Computed values

| compound | space group | system | functional | remark | result | measured |
|---|---|---|---|---|---|---|
| Sc4Ru2NiGa | R-3m | - | DFT (LDA) | - | density of states within about 0.2 eV of the Fermi level 0.534 states/eV per atom | - |
| Pt3Pd4Sn | C2/m | - | optPBE-vdW | - | density of states within about 0.2 eV of the Fermi level 1.050 states/eV per atom | - |
| Sc3Hf2N4 | R-3m | uniaxial strain ∥ [0001]: -1% | DFT-PBEsol | - | density of states within about 0.2 eV of the Fermi level 0.322 states/eV per atom; energy relative to the unstrained cell 1.114 meV/atom; uniaxial stress, positive in tension -2.935 GPa | - |
| Ni2Au2In3Sn | Pmm2 | - | AM05 | - | density of states within about 0.2 eV of the Fermi level 0.421 states/eV per atom | - |
| ScV2In4 | I4/mmm | at p = 8 GPa | DFT-PBEsol | - | density of states within about 0.2 eV of the Fermi level 0.614 states/eV per atom | - |
| SrPd2GaP | I4mm | - | MS0 | - | density of states within about 0.2 eV of the Fermi level 0.543 states/eV per atom | - |
| PdFeO2 | R-3m | using the PdCoO2 cell parameters | DFT-r2SCAN | - | density of states within about 0.2 eV of the Fermi level 0.781 states/eV per atom; mean Fermi velocity 2.449 10⁵ m/s; spin polarisation near the Fermi level -7.61 %; largest spin moment on one atom 2.577 μB | - |
| Ni4Co2AuIn3 | Pm | biaxially strained by +1.5% in the (001) plane | DFT-HSE06 | - | density of states within about 0.2 eV of the Fermi level 0.351 states/eV per atom; spin polarisation near the Fermi level -16.87 %; largest spin moment on one atom 2.195 μB | - |
| LaYFe2CSi2 | Cm | - | DFT-PBEsol | - | density of states within about 0.2 eV of the Fermi level 0.474 states/eV per atom | - |
| ordered BaIn2.5Al1.5 | P-4m2 | - | DFT-PBEsol | doubtful | density of states within about 0.2 eV of the Fermi level 0.280 states/eV per atom | - |
| Ta7Co | Pm-3 | - | r2SCAN-L | - | density of states within about 0.2 eV of the Fermi level 0.979 states/eV per atom | - |
| PdAu6Ga | I4/mmm | - | r2SCAN+D3(BJ)-ATM | - | density of states within about 0.2 eV of the Fermi level 0.289 states/eV per atom | - |
| Hf5Au3 | P4/mmm | [110]–[001] shear strain: +1.5% | DFT-r2SCAN | - | density of states within about 0.2 eV of the Fermi level 0.634 states/eV per atom; energy relative to the unstrained cell 0.916 meV/atom; shear stress 1.026 GPa | - |
| In3Au2P5 | P4/mmm | - | WC+SOC | - | density of states within about 0.2 eV of the Fermi level 0.454 states/eV per atom | - |
| Te3As4 | R-3m | biaxially strained by -1.2% in the (0001) plane | DFT (LDA) | - | density of states within about 0.2 eV of the Fermi level 0.115 states/eV per atom | - |
| TiW2TaC4 | P2/m | - | DFT-HSE06 | - | density of states within about 0.2 eV of the Fermi level 0.263 states/eV per atom | - |
| Y3CuSe6 | P-1 | uniaxial strain ∥ [001]: +2% | DFT-r2SCAN | - | density of states within about 0.2 eV of the Fermi level 0.213 states/eV per atom; energy relative to the unstrained cell 1.930 meV/atom; uniaxial stress, positive in tension 1.045 GPa | - |
| SrBaZrVO6 | F-43m | - | DFT-PBEsol | - | density of states within about 0.2 eV of the Fermi level 0.316 states/eV per atom; spin polarisation near the Fermi level 88.07 %; largest spin moment on one atom 0.878 μB | - |
| hcp Cu | P6_3/mmc | biaxially strained by +4.5% in the (0001) plane | DFT (LDA) | - | density of states within about 0.2 eV of the Fermi level 0.310 states/eV per atom; mean Fermi velocity 9.621 10⁵ m/s; energy relative to the unstrained cell 37.67 meV/atom | - |
| WPdNi2Ge2 | P4mm | - | DFT-PBEsol | - | density of states within about 0.2 eV of the Fermi level 0.770 states/eV per atom | - |
| NbMoCr2N2 | P4mm | ε_biax = -1.5% in the (001) plane, all other strains zero | WC | - | density of states within about 0.2 eV of the Fermi level 0.400 states/eV per atom | - |
| Mn3Si | Pm-3n | spins ferromagnetic | DFT-PBEsol | - | density of states within about 0.2 eV of the Fermi level 1.392 states/eV per atom; spin polarisation near the Fermi level 36.22 %; largest spin moment on one atom 0.536 μB | Mn3Si (DO3, Fm-3m): ordered moment 1.7 μB (for Mn, B site, neutron diffraction) |
| Y4CoCuS2 | Amm2 | +1.5% biaxial strain in the (001) plane | DFT-PBEsol | - | density of states within about 0.2 eV of the Fermi level 0.617 states/eV per atom; energy relative to the unstrained cell 5.082 meV/atom; mean in-plane stress, positive in tension 2.701 GPa | - |
| Ni2AgRu4 | Imm2 | - | DFT-PBEsol | - | density of states within about 0.2 eV of the Fermi level 0.994 states/eV per atom | - |
| CdSe | Fm-3m | - | DFT-PBEsol | - | density of states within about 0.2 eV of the Fermi level 0.312 states/eV per atom; mean Fermi velocity 4.180 10⁵ m/s | - |
| Co3Sn2AgIn2 | R3m | - | DFT-HSE06 | doubtful: the cell isn't fully relaxed | density of states within about 0.2 eV of the Fermi level 0.336 states/eV per atom; spin polarisation near the Fermi level -10.54 %; largest spin moment on one atom 2.012 μB | - |
| IrNi2Si4 | R-3m | - | DFT-r2SCAN | - | density of states within about 0.2 eV of the Fermi level 0.292 states/eV per atom; shear modulus (Hill average) 74.98 GPa; Young's modulus (Hill average) 197.1 GPa; elastic constant C11 256.3 GPa; elastic constant C12 170.7 GPa; elastic constant C13 90.15 GPa | - |
| Nb4Cu3Rh | Pmmm | - | DFT (LDA) | - | density of states within about 0.2 eV of the Fermi level 0.779 states/eV per atom | - |
| TiV3C2N2 | P-6m2 | - | DFT-r2SCAN | - | density of states within about 0.2 eV of the Fermi level 0.431 states/eV per atom; spin polarisation near the Fermi level 18.54 %; largest spin moment on one atom 0.805 μB | - |
| TiNi2Si6 | P-3m1 | biaxially strained by -1% in the (0001) plane | DFT-HSE06 | - | density of states within about 0.2 eV of the Fermi level 0.255 states/eV per atom | - |
| NbWMo4 | Cmmm | - | DFT-HSE06 | - | density of states within about 0.2 eV of the Fermi level 0.410 states/eV per atom; shear modulus (Hill average) 133.6 GPa; Young's modulus (Hill average) 345.8 GPa; Poisson's ratio (Hill average) 0.294; longitudinal speed of sound in a polycrystal 6.290 km/s; transverse speed of sound in a polycrystal 3.400 km/s | - |
| V3W5 | Im-3m | uniaxial strain ∥ [111]: +1.2% | DFT-PBEsol | - | density of states within about 0.2 eV of the Fermi level 0.552 states/eV per atom; uniaxial stress, positive in tension 3.111 GPa | - |